Formula, Space group, Functional, Formation energy per atom [eV per atom]
Ti2FeCoSi, No. 129, r2SCAN, -0.27